DFT results

When the recoil ejection of As from the surface of clean InAs(110) surface (kick along the outward normal to the As atom, which has 3 As-In bonds to the surface and is outermost, 1.57 nm² cell at 0 K) is calculated with DFT-r2SCAN, the mean As-In bond length between it and the substrate before the kick is 2.63 Å, the Bader effective charge of the struck arsenic atom before momentum transfer is -0.66 e and the average Bader charge on the bonded In neighbours prior to recoil is 0.73 e.